Simulation summary

Crystal	Symmetry	System	Functional	Remark	E$_{form}$ [eV]
Mg3AuN	No. 221	neutral nitrogen monovacancy, 40-atom cell, from the pure elements	r2SCAN	doubtful	1.5
Sn2Ge3Si3	Amm2	neutral Ge-on-Sn antisite, 32-atom cell, from the pure elements	PBEsol	-	-0.2
Ca$_{2}$PtPd$_{3}$Si$_{4}$	P-4m2, No. 115	neutral antisite platinum on the silicon sublattice (site 1 of 3), 40-atom cell, from the pure elements	PBEsol	-	0.4
ScNi6P4	P-6m2	neutral Sc-on-Ni antisite (4-fold site), 33-atom cell, from the pure elements	r2SCAN	-	0.9
Nb$_{7}$Rh	R-3m, No. 166	neutral hydrogen in an interstitial position, 32-atom cell, Nb-rich	MACE-MPA-0 (machine-learned potential)	-	-0.3
InSb2Te4	-	neutral In vacancy in a sheet, 28-atom cell, from the pure elements	HSE06	doubtful: it includes the strain energy of another functional's geometry	-0.1
Y2PtNi3Si4	P-4m2	neutral Pt-on-Si antisite (site 1 of 3), 30-atom cell, from the pure elements	r2SCAN	-	0.7
BaPt$_{3}$Cu$_{2}$	P6/mmm, No. 191	neutral copper-site vacancy, 36-atom cell, from the pure elements	vdW-DF2	doubtful: it includes the strain energy of another functional's geometry	0.0